First-principles data

harmonic transition-state theory on RPBE//rev-vdW-DF2 gives the reaction SiH3CH3* → CH3* + SiH3* on Si-terminated tetragonal MoSi2(112) precovered with 2.4 (CH3)3CN per nm² (1.65 nm² cell) (remark: a structure isn't fully relaxed; the barrier may be too low, as DFT didn't follow the whole path; the reactant is unbound in this method, so this means little) a log10 kf(200 °C) in s⁻¹ of -9.9, a log10 kf(300 °C) in s⁻¹ of -6.0 and a log10 kf(400 °C) in s⁻¹ of -3.2. r²SCAN+rVV10 predicts that SiH(NMe2)3 adsorbed on bare monoclinic HfO2(001) (intact molecule, surface coverage 0.95 nm^-2) (remark: the surface is metastable, as it has a lower form; at best metastable, as a reacted form is lower in r2SCAN+rVV10; a bond of the surface opens) has an E_def(surface) of 1.98 eV, an adsorbate deformation energy of 4.14 eV, a ΔE_int of the deformed adsorbate and slab of -8.66 eV and a non-local dispersion part of the adsorption energy of -0.86 eV. DFT (r2SCAN) gives a substitutional nickel impurity at the aluminum site in zinc-blende aluminum arsenide (ground-state configuration in each charge state) (remark: not checked against measurements) a one third of the trace of the isotropic elastic dipole tensor, Tr(P)/3, in the 0 charge state (positive if the defect expands the lattice) of -2.7 eV. PBEsol on HSE06 geometries predicts that a substitutional aluminum impurity at the indium site adjacent to a substitutional nitrogen impurity at the oxygen site in cubic indium sesquioxide (charge +2, spin 1/2, on the In site with 6 O at a mean 2.19 Å, about C1 symmetry, nucleus: In with 6 O at 2.10 to 2.28 Å, 3.18 Å from the atom with the most spin) (remark: the isotropic part lacks core polarization) has a ¹¹⁵In isotropic hyperfine constant of 58.6 MHz and an axial hyperfine parameter b for indium-115 (with A∥ = a + 2b) of 5.12 MHz.